Calculations on monoclinic Zn₃Pt₆CoNi₂ in C2/m with HSE03 yield a density of states within about 0.4 eV of the Fermi energy of 0.277 states/eV per atom, a degree of spin polarisation around E_F of -17.21 % and a largest local spin magnetic moment μ_spin of 2.570 μ_B.